Simulation summary

## AlGa5In (space group No. 123)
r2SCAN results
ω_p: 8.82 eV
r.m.s. Fermi speed: 13.0 ×10⁵ m/s
product of electrical resistivity ρ and carrier mean free path λ: 8.71 ×10⁻¹⁶ Ω m²
minimum plasma frequency: 7.83 eV
maximum plasma frequency: 9.27 eV
resistivity × MFP along the best axis: 7.97 ×10⁻¹⁶ Ω m²

## ZnIrNi2 (space group No. 25)
r2SCAN results
ω_p: 4.56 eV
r.m.s. Fermi speed: 3.14 ×10⁵ m/s
product of electrical resistivity ρ and carrier mean free path λ: 8.47 ×10⁻¹⁶ Ω m²
minimum plasma frequency: 3.86 eV
maximum plasma frequency: 5.45 eV
resistivity × MFP along the best axis: 6.97 ×10⁻¹⁶ Ω m²

## Rh4Mo3 (space group No. 71)
r2SCAN results
ω_p: 6.19 eV
r.m.s. Fermi speed: 5.25 ×10⁵ m/s
product of electrical resistivity ρ and carrier mean free path λ: 7.39 ×10⁻¹⁶ Ω m²
minimum plasma frequency: 4.12 eV
maximum plasma frequency: 7.42 eV
resistivity × MFP along the best axis: 5.22 ×10⁻¹⁶ Ω m²

## Cu2IrMg8 (space group No. 12)
r2SCAN results
ω_p: 5.42 eV
r.m.s. Fermi speed: 7.68 ×10⁵ m/s
product of electrical resistivity ρ and carrier mean free path λ: 13.4 ×10⁻¹⁶ Ω m²
minimum plasma frequency: 4.57 eV
maximum plasma frequency: 5.95 eV
resistivity × MFP along the best axis: 11.2 ×10⁻¹⁶ Ω m²